First-principles data

| compound | symmetry | case | theory | remark | result |
|---|---|---|---|---|---|
| SrO | Fm-3m | cleavage on the (211) plane, cut between atomic planes 1.05 Å apart, with Sr and O outermost on both sides | r2SCAN+rVV10 on r2SCAN geometries | not checked against measurements; may depend on the slab's thickness | relaxed work of separation (both faces together, in the 1×1 cell) 3.36 J/m² |
| gaseous MoCl(NCMe) | - | name: (acetonitrile)chloromolybdenum | r2SCAN-D4//ωB97X-D3(BJ) | not checked against measurements; a ground state's spin is unsure; the ion may have a lower form | adiabatic electron affinity (the anion is rearranged) 1.54 eV |
| free-standing (111) slab of monoclinic (P21/c) ZrO2 with 6 cation layers | - | bare, doped with 2 N for O and 1 O vacancy per 49 Å² cell, dopants in the outermost cation layer | one-shot HSE06 on r2SCAN+rVV10 orbitals and geometries | not checked against measurements | solution energy (taking up NH3 and giving off H2O) 2.451 eV per N |
| transition state of the gas-phase silylation Ir(EtCp)(CO)2 + SiH4 → Ir(SiH3)(CO)2 + EtCpH | - | singlet path, step 1 of 2; EtCpH: 1-ethylcyclopentadiene | ωB97X-D3(BJ) | - | magnitude of the imaginary frequency 104 cm-1; Ir-H distance (additional bond between the two reactants) 1.88 Å; Ir-H Mayer bond order (additional bond between the two reactants) 0.18; total Hirshfeld charge on the first reactant's atoms 0.01 e |